Computed values

α-alumina, Cl substitutional on O neighboring an Y substitutional on Al, charge +2, spin 1/2, about C1 symmetry, nucleus: Al with 6 O at 1.84 to 1.98 Å, 1.87 Å from the atom with the most spin / HSE (remark: the isotropic part lacks core polarization) / ²⁷Al isotropic hyperfine coupling constant -17.4 MHz / b(²⁷Al) = (A∥ − A_iso)/2 0.90 MHz